DFT results

With HSE06 on r2SCAN geometries, we obtain for an O atom (bonded to 1 In and 3 Zn at 1.96 to 2.17 Å) in amorphous InGaZnO_x (In/Ga/Zn molar ratio 1/1/4) (defect-free, melt-quenched sample 6) (remark: such values missed their lab check; a learned potential made the glass; the sign means little, as η is near 1) a ¹⁷O C_Q of -2.56 MHz.
With DFT (r2SCAN), we obtain for an O atom (bonded to 2 Ga and 1 Zn at 1.81 to 1.93 Å) in amorphous GaZnO_x (Ga/Zn = 5/1) (defect-free, melt-quenched sample 8) (remark: such values missed their lab check; a learned potential made the glass) a ¹⁷O C_Q of 5.67 MHz and a quadrupole asymmetry parameter η of 0.32.
Calculations on an O atom (bonded to 3 Ga; 2.83 Å from the defect) at an O vacancy with one H 2.3 Å away (charge -1; as H on metal; the missing O was bonded to 2 Ga and 1 Zn; the metals nearest to the vacant site are Zn at 1.2 Å, Ga at 1.7 Å, Ga at 2.5 Å, Ga at 3.0 Å and Ga at 3.1 Å) in amorphous GaZnO_x (Ga/Zn = 2/1) with LAK on r2SCAN geometries (remark: such values missed their lab check; a learned potential made the glass; metals trap two of the electrons) yield a ¹⁷O C_Q of 6.14 MHz.
With LAK on r2SCAN geometries, we obtain for an O atom (bonded to 2 Ga and 1 Zn; 3.68 Å from the defect) at an O vacancy holding two H (charge 0; as two H on metals; the missing O was bonded to 2 Ga and 1 Zn; nearest metals Ga at 1.7 Å, Ga at 2.9 Å, Ga at 3.1 Å, Zn at 3.6 Å and Ga at 3.7 Å) in amorphous Ga-Zn oxide (Ga:Zn = 1:1) (remark: such values missed their lab check; a learned potential made the glass; includes a lasting rearrangement of the glass) a ¹⁷O C_Q of 4.51 MHz.
Calculations on an O atom (bonded to 1 Ga and 2 Zn; 3.09 Å from the defect) at an O vacancy (charge +2; the missing O was bonded to 3 In and 1 Ga; nearest metals In at 2.4 Å, In at 2.5 Å, Ga at 2.6 Å, In at 2.8 Å and Zn at 3.4 Å) in amorphous InGaZnO_x (In/Ga/Zn molar ratio 5/1/6) with LAK on r2SCAN geometries (remark: such values missed their lab check; a learned potential made the glass) yield a ¹⁷O C_Q of 4.95 MHz.
With LAK on r2SCAN geometries, we obtain for an O atom (bonded to 4 Zn; 2.84 Å from the defect) at interstitial H (charge +1; as a hydroxyl; nearest metals Zn at 2.4 Å, Zn at 2.4 Å, Zn at 2.5 Å, Zn at 2.6 Å and Zn at 2.7 Å) in amorphous InZnO_x (In/Zn = 1/5) (remark: such values missed their lab check; a learned potential made the glass; includes a lasting rearrangement of the glass) a ¹⁷O C_Q of 2.09 MHz.
With DFT (r2SCAN), we obtain for an O atom (bonded to 1 In and 2 Ga; 2.95 Å from the defect) at an O vacancy (charge +2; the missing O was bonded to 1 In and 2 Ga; nearest metals In at 2.4 Å, Ga at 2.4 Å, Zn at 2.7 Å, Zn at 2.8 Å and Zn at 3.0 Å) in amorphous InGaZnO_x (In/Ga/Zn molar ratio 1/2/1) (remark: such values missed their lab check; a learned potential made the glass) a ¹⁷O C_Q of 5.79 MHz and a quadrupole asymmetry parameter η of 0.45.
With DFT (r2SCAN), we obtain for an O atom (bonded to 3 In and 1 Ga; 1.80 Å from the defect) at interstitial H (charge +1; as a hydroxyl; nearest metals Ga at 2.5 Å, In at 2.6 Å, In at 2.7 Å, In at 2.8 Å and In at 2.8 Å) in amorphous InGaZnO_x (In/Ga/Zn molar ratio 3/2/1) (remark: such values missed their lab check; a learned potential made the glass) a ¹⁷O C_Q of 3.23 MHz and a quadrupole asymmetry parameter η of 0.71.